Computed values

According to optB88-vdW//rev-vdW-DF2, CH3CHI on MeCp-covered Ir(111) (MeCp coverage 1.9 nm⁻²) (1.61 nm² surface supercell) (remark: the same calculation in rev-vdW-DF2 missed its lab check on clean surfaces) has a formation energy (against CH4(g), HI(g) and H2(g)) of 0.48 eV. According to r2SCAN, the Zr_{i} defect in c-boron monoarsenide (in the lowest-lying minimum on its diffusion path) (remark: not checked against measurements) has a lowest principal value of the elastic dipole (positive if it expands the crystal) (charge 0) of 12.9 eV, a middle principal value of the elastic dipole (positive if it expands the crystal) (charge 0) of 12.9 eV and a highest principal value of the elastic dipole (positive if it expands the crystal) (charge 0) of 52.5 eV. At the LAK on r2SCAN geometries level, a Zn atom (bonded to 4 O; 3.73 Å from the defect) at an O vacancy (charge +2; the missing O was bonded to 2 In and 1 Zn; nearest metals In at 2.1 Å, Zn at 2.4 Å, In at 3.0 Å, Zn at 3.0 Å and In at 3.2 Å) in amorphous In-Zn-O with In:Zn = 2:1 (remark: such values missed their lab check; a learned potential made the glass; includes a lasting rearrangement of the glass) shows a quadrupole coupling C_Q of ⁶⁷Zn of 29.5 MHz. At the HISS level, O interstitial adjacent to the As-terminated In0.5Ga0.5As(001)/Al2O3 interface (0.4 Å into the In0.5Ga0.5As from interface 1, the upper As-terminated (001) face of In0.5Ga0.5As against Al2O3, bonded to 3 Al at charge 0, bonded to 3 Al at charge -2) (remark: one site in one model; shallow levels aren't counted; the defect moves or rebonds away from this site; its depth differs with its charge) shows a stable charge with the Fermi level at the VBM of In0.5Ga0.5As of -1 e and a stable charge with the Fermi level at the CBM of In0.5Ga0.5As of -2 e. At the r2SCAN+rVV10 level, the band of the rock of CH3 bonded to Ge (2 modes per cell) at the reacting site after the step SiH3CH3(g) → SiH3* + CH3* (at the two atoms of one dimer (bare Ge and bare Ge)) on otherwise H-terminated Si(001)-2×1 (2.4 nm² supercell) (remark: not checked against measurements; the product may have lower forms) shows an infrared intensity (per cell, field normal to the surface) of 0.2 km/mol. At the r2SCAN+rVV10 level, Pca2₁ ZrO2:N (3.12% anion-site substitution, 1.56% of O sites vacant for charge compensation) (in-plane lattice fixed to that of the (001)-oriented polar phase under 0% biaxial strain, own lowest-energy orientation, Zr32O61N2 supercell) shows a volume per cation site of 34.02 Å³ and a mean in-plane stress (positive if tensile) of 0.0 GPa. According to HSE06 ΔSCF on r2SCAN+rVV10 geometries, a surface Zn atom (bonded to 3 S, and to Br of the adsorbate; 0.1 Å below the adsorbate-free surface's top heavy atom) beside reacted HBr (split into Br (on Zn) and H (on S)) on bare zinc-blende ZnS(110) (surface concentration Γ = 0.82 nm⁻²) (remark: its lab check passed, but had no case like this; other products may be lower) has a core-level Zn 2p3/2 binding-energy shift (relative to the substrate's own line) of -0.50 eV. At the DD-r2SCAN level, La_{Ca}–F_{i} in fluorite calcium difluoride (ground-state configuration in each charge state) (remark: not checked against measurements) shows a lowest principal value of the elastic dipole (positive if it expands the crystal) (charge 0) of 7.6 eV, a middle principal value of the elastic dipole (positive if it expands the crystal) (charge 0) of 8.7 eV and a highest principal value of the elastic dipole (positive if it expands the crystal) (charge 0) of 8.7 eV. At the r2SCAN molecular dynamics level, the recoil ejection of Hf from the surface of reconstructed bare monoclinic HfO2(001) with O then replaced by 2 Cl at 2.8 per nm² (kick along the outward normal to the Hf atom, which has 4 Hf-O and 2 Hf-Cl bonds to the surface and lies 3.39 Å below the highest atom, 1.06 nm² cell at 0 K, one trajectory after a recoil of 15.22 eV, the departing fragment being the kicked atoms with any ligands that hung on them, less any that have broken away) (remark: may be off, as the trajectory didn't conserve energy well) shows a force pulling the departing fragment back (at 192.31 fs) of 1.37 eV/Å, a force pulling the departing fragment back (at 291.3 fs) of -4.42 eV/Å, a force pulling the departing fragment back (at 354.3 fs) of -1.49 eV/Å, a force pulling the departing fragment back (at 405.3 fs) of 3.97 eV/Å, a force pulling the departing fragment back (at 483.82 fs) of 0.66 eV/Å and a force pulling the departing fragment back (at 549.82 fs) of -0.08 eV/Å. At the DD-RSH-CAM level, the Rh_{Cd} defect in wurtzite cadmium monosulfide [P6_3mc, hexagonal] shows an emission width at 300 K (electron capture at charge +1) of 0.42 eV. According to r2SCAN+rVV10 on r2SCAN geometries, amorphous BN (sp²-bonded) containing one interstitial Sb atom (total charge 0, sample mean over the set of cells) (remark: not checked against measurements; the glass is a bond-switching model; the guest binds to a flaw of the glass in some cells; a lower path may be missing; the glass settles at the lowest site, which raises the barrier; may be too low, as a lower state was found) has a barrier to migrate 10 Å from its lowest site of 4.35 eV. At the r2SCAN level, an In atom (bonded to 5 O; 3.27 Å from the defect) at interstitial H (charge -1; as H on metal; nearest metals In at 1.8 Å, Ga at 2.2 Å, Zn at 2.6 Å, Zn at 2.7 Å and Ga at 2.9 Å) in non-crystalline In–Ga–Zn oxide with [In]:[Ga]:[Zn] = 5:1:6 (remark: not checked against measurements; a learned potential made the glass; usually not the lowest form at this charge; without the cell's charged background, about 0.2 eV higher per unit of positive charge; with the core hole its sign may differ) shows an initial-state In 1s binding-energy shift (relative to its element's mean in the defect-free film) of 0.39 eV and an initial-state In 1s binding-energy shift (relative to the same atom without the defect) of 0.08 eV. According to PBEsol on HSE06+D3(BJ) geometries, an O vacancy with added H (charge +1; 1.9 Å into the amorphous HfO2 from the interface; nearest its centre are H at 0.0 Å, Hf at 2.2 Å and Hf at 2.2 Å) in a stack of amorphous HfO2 on monolayer WSe2 (remark: atoms' shifts narrowly missed their lab check; one small model of the interface) has an initial-state O 1s binding-energy shift caused by the defect (one atom 2.9 Å from the defect's centre) of 0.24 eV, an initial-state O 1s binding-energy shift caused by the defect (one atom 3.3 Å from the defect's centre) of 0.16 eV, an initial-state Hf 4f binding-energy shift caused by the defect (one atom 3.4 Å from the defect's centre) of 0.11 eV, an initial-state O 1s binding-energy shift caused by the defect (one atom 3.5 Å from the defect's centre) of 0.30 eV, an initial-state Se 3d binding-energy shift caused by the defect (one atom 3.6 Å from the defect's centre) of 0.12 eV and an initial-state O 1s binding-energy shift caused by the defect (one atom 3.9 Å from the defect's centre, the lower in value of 2 sorts there) of 0.22 eV. According to HSE06 + transition-state theory with a kT/h prefactor, a regular Si-O bond near the interface of HfO2/nitrided SiO2 on Si(001) (1.4 Å into the amorphous SiO2 from interface 2, the first interface of SiO2 with HfO2, total charge 0, reaction: Si-O + H2 → Si-H + H-O) (remark: one path at one site in one model; an end point may not be fully relaxed; the reactants have a lower arrangement; not checked against measurements) has a log10 of the zero-point-corrected forward rate per second (at 125 °C) of -14.4 and a log10 of the zero-point-corrected forward rate per second (at 400 °C) of -3.0. According to r2SCAN, an O atom (bonded to 3 Ga; 3.94 Å from the defect) at interstitial H (charge -1; as H on metal; nearest metals Ga at 1.6 Å, Ga at 1.8 Å, Ga at 2.8 Å, Ga at 2.9 Å and Ga at 3.0 Å) in amorphous form of Ga2O3 (remark: not checked against measurements; a learned potential made the glass; usually not the lowest form at this charge; without the cell's charged background, about 0.2 eV higher per unit of positive charge; with the core hole its sign may differ) has an initial-state O 1s binding-energy shift (relative to its element's mean in the defect-free film) of -0.14 eV and an initial-state O 1s binding-energy shift (relative to the same atom without the defect) of -0.06 eV. According to BEEF-vdW on rev-vdW-DF2 geometries, an ordered monolayer of the phosphonic acid C6H7O3P (R-PO(OH)2 → RPO3H* + ½ H2, R = phenyl) on bare Rh(111) (remark: not checked against measurements; a small difference, which magnifies errors) has a reaction energy per added molecule (on going from 3.22 to 4.02 per nm², negative if favourable) of -1.5 eV and a reaction energy per added molecule (on going from 4.02 to 4.60 per nm², negative if favourable) of 1.0 eV.